First-principles data

orthorhombic Ag3 B5 O9 (P2₁2₁2₁, No. 19) by DFT-HSE06 => E_form -1.89 eV per atom
anti-B-sesquioxide-type magnesium nitride(20-1) slab (C2/m, No. 12) by DFT-r2SCAN => surface formation energy 0.99 J/m²